- arsenic monosulfide (Cmc2$_1$): DFT-LDA (remark: doubtful: it includes the strain energy of another functional's geometry) energy relative to the C2/c structure 164.4 meV/atom
- AgCu$_3$Al$_6$ (P3m1), on the lattice of CoCu3Al6: DFT (PBEsol) density of states within about 0.2 eV of the Fermi level 0.233 states/eV per atom
- ZrIrSi (Pnma): DFT (PBEsol) elastic Debye temperature 436.2 K
- BaCo$_3$Cu$_2$ (P6/mmm): DFT-LDA magnetic moment 0.62 μB per atom
- AgBi$_2$PSe$_2$ (I-4m2): DFT (PBEsol) formation energy 0.08 eV per atom
- C$_7$H$_5$Br$_2$NO$_2$ (P-1), -2% uniaxial strain along [001]: HSE06+D3(BJ) (remark: doubtful) electron effective mass 5.25 electron masses
- In$_6$As$_5$Sb (P3m1): MACE-MPA-0+D3(BJ) (machine-learned potential) formation energy -0.15 eV per atom
- Mo$_3$NbAl$_2$N$_2$ (P3m1): PET-MAD-S 1.6 (machine-learned potential) shear modulus (Hill average) 108.7 GPa, Young's modulus (Hill average) 273.1 GPa, elastic constant C11 297.3 GPa, elastic constant C12 118.7 GPa, elastic constant C13 113.1 GPa, elastic constant C33 408.6 GPa
- CuSn2O3 (P4mm): OFR2 density of states within about 0.4 eV of the Fermi level 0.260 states/eV per atom
- SnTe$_3$ (Pmmn): r²SCAN+rVV10 (remark: doubtful: it includes the strain energy of another functional's geometry) formation energy -0.06 eV per atom
- InGa$_5$Te$_3$Se$_3$ (Cm), -0.5% biaxial strain in the (001) plane: vdW-DF-cx electron effective mass 0.26 electron masses
- zirconium disulfide (R-3m): DFT-LDA shear modulus (Hill average) 20.06 GPa, Young's modulus (Hill average) 51.97 GPa, elastic constant C11 145.3 GPa, elastic constant C12 31.05 GPa, elastic constant C13 14.65 GPa
- MgScNO (Pbcm): r2SCAN meta-GGA theoretical smallest direct gap 1.951 eV
- CsZnBiBr6 (P-31c): r2SCAN meta-GGA theoretical smallest direct gap 3.945 eV
- ordered CsBa$_{0.5}$Sr$_{0.5}$TeF (P4mm), at 3 GPa: HSE06 hybrid DFT theoretical band gap 1.86 eV
- TiRh$_2$Al$_5$ (Cm), +0.8% uniaxial strain along [001]: HSE06 hybrid DFT density of states within about 0.2 eV of the Fermi level 0.370 states/eV per atom